First-principles data

Task: estimate the HISS result for a neutral Sr-on-La antisite in SrLaCu2As2 (P-3m1) (24-atom cell).
Answer: density of states within about 0.4 eV of the Fermi energy 0.258 states/eV per atom

Q: What does rev-vdW-DF2 give for TiV5W2 (I4/mmm, #139)?
A: The density of states within about 0.4 eV of the Fermi energy is 1.416 states/eV per atom.

Q: What does r2SCAN+rVV10 give for a neutral platinum antisite on the nickel site (Pt_Ni) (site 3 of 4) in Fe6CoPtNi4 (Cm, #8) (36-atom supercell)?
A: The density of states within about 0.4 eV of the Fermi energy is 0.710 states/eV per atom, the spin polarisation near the Fermi level is -63.19 %, the total magnetic moment per cell is 65.89 Bohr magnetons and the maximum site-projected spin moment is 3.045 Bohr magnetons.

Task: estimate the HSE06 hybrid DFT result for As substituting for S in Pt4SSe6Te (P1) (1 in 4).
Answer: density of states within about 0.4 eV of the Fermi energy 0.106 states/eV per atom

Q: What does r2SCAN meta-GGA give for a neutral palladium antisite on the zirconium site (Pd_Zr) in ZrPdAs (P31m, #157) (27-atom supercell)?
A: The density of states within about 0.4 eV of the Fermi energy is 0.458 states/eV per atom.

Task: estimate the r2SCAN+rVV10 result for V6PtIn (Pm-3, #200).
Answer: density of states within about 0.4 eV of the Fermi energy 1.144 states/eV per atom

Q: What does r2SCAN-L give for HfTiNbSi6 (Cm)?
A: The density of states within about 0.4 eV of the Fermi energy is 0.582 states/eV per atom.

Task: estimate the SG4 result for copper on the iron site (Cu_Fe) in Zr4FeNi (I422, #97) (sublattice concentration 1/4).
Answer: density of states within about 0.4 eV of the Fermi energy 1.230 states/eV per atom

Q: What does DFT (PBEsol) give for palladium on the platinum site (Pd_Pt) in LiBa2PtO6 (Fm-3m, #225) (sublattice concentration 1/4)?
A: The density of states within about 0.4 eV of the Fermi energy is 0.779 states/eV per atom.

Q: What does r2SCAN+SOC give for Ti2Ru4PtAl3 (R3m, #160)?
A: The density of states within about 0.4 eV of the Fermi energy is 0.344 states/eV per atom.

Task: estimate the SG4 result for zinc on the gallium site (Zn_Ga) in LaPt4CuGa2 (R-3m, #166) (x_Zn = 12.5%).
Answer: density of states within about 0.4 eV of the Fermi energy 0.433 states/eV per atom

Task: estimate the r2SCAN meta-GGA result for Pt substituting for Cu (site 3 of 3) in PdCu6 (R-3m) (1 in 24).
Answer: density of states within about 0.4 eV of the Fermi energy 0.305 states/eV per atom

Q: What does HSE12 give for Mo2GaC MAX phase (P6_3/mmc, #194)?
A: The density of states within about 0.4 eV of the Fermi energy is 0.385 states/eV per atom.

Task: estimate the r2SCAN meta-GGA result for Nb5Bi (C2/m).
Answer: density of states within about 0.4 eV of the Fermi energy 0.761 states/eV per atom

Q: What does HSE06 hybrid DFT give for gallium on the silicon site (Ga_Si) in MoIrSi (Pnma, #62) (sublattice concentration 1/8)?
A: The density of states within about 0.4 eV of the Fermi energy is 0.347 states/eV per atom.

Task: estimate the r2SCAN+rVV10+SOC result for Cr substituting for Ta in 1T-TaS2 (P-3m1) (25% Cr).
Answer: density of states within about 0.4 eV of the Fermi energy 0.316 states/eV per atom, total magnetic moment per cell 2.538 Bohr magnetons, maximum site-projected spin moment 2.799 Bohr magnetons and largest orbital moment magnitude on any atom 0.008 Bohr magnetons

Task: estimate the vdW-DF3-opt1 result for N substituting for C in Mo5Ge3C (P63/mcm) (1 in 4).
Answer: density of states within about 0.4 eV of the Fermi energy 0.740 states/eV per atom

Q: What does rVV10 give for ordered W3Se0.5S1.5 (Amm2, #38)?
A: The density of states within about 0.4 eV of the Fermi energy is 0.782 states/eV per atom and the ΔE_mix vs. I4/mmm W3S2 and I4/mmm W3Se2 is 2.461 meV per atom.

Task: estimate the HSE06 hybrid DFT result for CoRuNi4Cu6 (Cm, #8).
Answer: density of states within about 0.4 eV of the Fermi energy 0.282 states/eV per atom, spin polarisation near the Fermi level -11.46 % and maximum site-projected spin moment 2.270 Bohr magnetons

Q: What does r2SCAN meta-GGA give for the neutral nitrogen interstitial (N_i) in LaY2Pd9 (P4/mmm, #123) (24-atom supercell)?
A: The density of states within about 0.4 eV of the Fermi energy is 0.232 states/eV per atom.

Q: What does HISS give for Mg2WPd9 (P4/mmm, #123)?
A: The density of states within about 0.4 eV of the Fermi energy is 0.312 states/eV per atom.

Q: What does r2SCAN meta-GGA give for molybdenum on the tungsten site (Mo_W) (site 2 of 3) in NbW3Se4Te4 (P3m1, #156) (sublattice concentration 1/9)?
A: The density of states within about 0.4 eV of the Fermi energy is 0.244 states/eV per atom.

Task: estimate the r2SCAN+SOC result for Sc4Pt2AgCu (R-3m, #166).
Answer: density of states within about 0.4 eV of the Fermi energy 0.605 states/eV per atom

Task: estimate the r2SCAN+rVV10 result for nickel monoselenide (NiSe) (P6_3/m, #176).
Answer: density of states within about 0.4 eV of the Fermi energy 0.661 states/eV per atom